formula	case	functional	remark	intrinsic activation energy of the surface step, from the adsorbed reactant [eV]
reaction Ru(C6H6)(tmm)* → Ru(CH2C(CH)CH2)(C6H6)* + H* on Ru(0001) precovered with 12.6 O per nm²	1.59 nm² cell, tmm: trimethylenemethane	RPBE//rev-vdW-DF2	includes a transfer of charge that depends on the cell, and is probably overstated; the barrier may be too low, as DFT didn't follow the whole path; the top lies below the separated reactants or products	2.15
Mo(cyclo-C(CHCH₃)CHCHCHCHCH)* → Mo* + cyclo-C(CHCH₃)CHCHCHCHCH* on Mo(110)	-	rev-vdW-DF2	this method missed its lab check; close to its periodic image, so may depend on the cell's size	0.58